First-principles data

formula	system	functional	remark	log10(k1/s⁻¹), forward step, T = 200 °C	log10(k1/s⁻¹), forward step, T = 300 °C	log10(k1/s⁻¹), forward step, T = 400 °C
fragmentation of surface-bound SiClN(C(CH3)(NCH(CH3)2))(CH(CH3)2) into the adsorbates N,N'-diisopropylacetamidinate and SiCl on the nickel/silicon-terminated (111) face of NiSi	iPr-amd: N,N'-diisopropylacetamidinate	harmonic transition-state theory on r2SCAN+rVV10//rev-vdW-DF2	the same calculation in rev-vdW-DF2 missed its lab check on barriers; the surface itself rearranges	4.3	6.0	7.3